First-principles data

crystal, symmetry, theory, DOS within ~0.2 eV of EF [states/eV per atom]
rhombohedral WNb2ZrC4, "R3m, rhombohedral", OFR2, 0.326